Calculated properties

c-boron nitride, B(i) center, charge +2, spin 1/2, about C3v symmetry, nucleus: B with 3 N at 1.48 Å and 3 B at 1.72 Å, part of the defect and with the most spin
functional: DD-PBE0 on HSE06 geometries
remark: this charge is never the stable one
isotropic ¹¹B hyperfine coupling constant: 58.3 MHz
dipolar hyperfine coupling T of ¹¹B (A∥ = a_iso + 2T): 52.4 MHz
e²qQ/h for ¹¹B: -1.89 MHz
∫(ρ↑ − ρ↓) dV over the atom's Voronoi cell: 0.515 electrons